{"compound": "Th4SbTe3(104) surface", "space_group": "P4/mmm", "method": "r²SCAN", "adsorption energy of intact NH3 (r²SCAN) [eV]": -1.04}
{"compound": "antiperovskite Mn3ZnN(100) surface", "method": "r²SCAN", "adsorption energy of intact NH3 (r²SCAN) [eV]": -0.90}
{"compound": "Fe13Ga3", "space_group": "Pm-3m", "system": "(100) surface", "method": "r²SCAN", "adsorption energy of intact NH3 (r²SCAN) [eV]": -0.76}
{"compound": "Ce3P2Te(10-12) surface", "space_group": "P-3m1", "method": "r²SCAN", "adsorption energy of intact NH3 (r²SCAN) [eV]": -0.89}